crystal, space group, system, theory, result
BaSr2Mn2Si4O14, "C2, No. 5", "V_Si (q = 0) defect (site 1 of 2), 46-atom simulation cell", N12, net spin moment of the cell 12 μB; largest spin moment on one atom 3.079 μB
KAt, "Fm-3m, No. 225", "V_At (q = 0) defect, 32-atom simulation cell", hybrid DFT (HSE06), computed widest gap near the Fermi level 3.107 eV; computed gap between filled and empty levels 0.183 eV; net spin moment of the cell 1 μB; largest spin moment on one atom 0.005 μB